DFT results

Within RPBE, Ru self-diffusion along the (21-31) twin boundary in hcp Ru (remark: the same calculation in r2SCAN missed its lab check) is found to have an Evf of Ru of 1.31 eV and an energy required to form a Ru self-interstitial of 1.60 eV.